{"formula": "Si nitride Si-N scission by HF (Si(OH)3-NHSiH3 cluster, aqueous phase)", "case": "1 M etchant, no further explicit water, associative path", "xc": "ωB97M-V/C-PCM//B3LYP-D4", "remark": "this method missed its lab check; ωB97M-V's Si-N barriers are far below those from measured etch rates", "free energy of activation ΔG_act (25 °C, max. rise from reactants or any prior minimum) [kJ/mol]": 53.7, "log₁₀(k_TST/s⁻¹) per bond (25 °C, [etchant] = 1 M)": 3.4}
{"formula": "short-circuited V(001)/KNbO3(001)/V(001) capacitor with a tetragonal P4mm film", "case": "16 cation planes thick, ending in NbO2 below and KO above, bcc V strained to fit the film, abrupt single-domain model, polarized away from the top interface, planes counted from the interface that the polarization points away from", "xc": "r2SCAN+rVV10", "remark": "not checked against measurements; the electrode is strained by up to 5.8%", "local density of states at the Fermi energy in cation plane 7 [per eV per cation]": 0.0022, "local density of states at the Fermi energy in cation plane 8 [per eV per cation]": 0.13, "local density of states at the Fermi energy in cation plane 9 [per eV per cation]": 0.0019, "local density of states at the Fermi energy in cation plane 10 [per eV per cation]": 0.13, "local density of states at the Fermi energy in cation plane 11 [per eV per cation]": 0.0019, "local density of states at the Fermi energy in cation plane 12 [per eV per cation]": 0.14}
{"formula": "V_O carrying 2 extra H atoms near the amorphous HfO2/single-layer WS2 interface", "case": "1.1 angstroms inside the HfO2 (amorphous) from interface 1", "xc": "HSE06+D3(BJ)", "remark": "one site in one model; the passivant doesn't stay bonded at the defect", "total spin moment in charge state +3 [μB]": 1, "maximum Hirshfeld spin moment on a single atom (Hf), charge state +3 [μB]": 0.39}
{"formula": "Al(C2H5)* → Al* + C2H5* on the Al/Ru-terminated RuAl(110) surface", "xc": "rev-vdW-DF2", "remark": "this method puts whole depositions too far uphill", "reaction energy at infinite separation of the adsorbed species [eV]": 0.12}
{"formula": "rhombohedral bismuth telluride", "sg": "R-3m, No. 166", "case": "Sb replacing Bi", "xc": "r2SCAN+rVV10", "Bader charge of the Sb atom in charge state 0 [e]": 0.59}
{"formula": "short-circuited Fe(001)/PbTiO3(001)/Fe(001) capacitor with a tetragonal P4mm film", "case": "thickness 17 cation planes, terminated by TiO2, body-centered cubic iron strained to match the ferroelectric, abrupt junctions, single-domain state", "xc": "HSE06 band edges on the r2SCAN+rVV10 line-up", "remark": "this method missed its lab check; carriers spilled into the film in r2SCAN+rVV10, so barriers and fields reflect a pinned band edge, not the interface; electrons in the film probably pin an interface's barrier", "electron SBH at the interface on the tail side of the polarization vector [eV]": 0.64, "Φn (P pointing toward the interface) [eV]": 0.22, "Φp (P pointing away from the interface) [eV]": 2.27, "hole barrier height for polarization directed toward the interface [eV]": 2.68}
{"formula": "amorphous phase of In-Ga-Zn-O with 2:1:1 cation stoichiometry", "case": "O atom (bonded to 2 In, 1 Ga and 1 Zn; 3.39 Å from the defect) at an O vacancy with one H 2.3 Å away (charge -1; as H on metal; the missing O was bonded to 1 In and 2 Ga; the metals nearest to the vacant site are Ga at 1.7 Å, In at 1.7 Å, Ga at 2.2 Å, Zn at 3.2 Å and In at 3.2 Å)", "xc": "LAK on r2SCAN geometries", "remark": "such values missed their lab check; a learned potential made the glass; it may ionize in a larger cell; metals trap two of the electrons, and in HSE06 such forms are almost never as stable as charge +1", "oxygen-17 quadrupolar coupling C_Q [MHz]": -1.85}
{"formula": "alpha-alumina", "sg": "R-3c, No. 167", "case": "Ag replacing Al, spin magnetic moments of 0 and 1 μB in charge states +2 and +1, respectively", "xc": "HSE06", "remark": "such barriers missed their lab check, and real ones can be far lower", "classical barrier for hole capture at charge state +1 (configuration-coordinate diagram) [eV]": 0.01, "Marcus barrier for hole capture in charge state +1 [eV]": 0.02}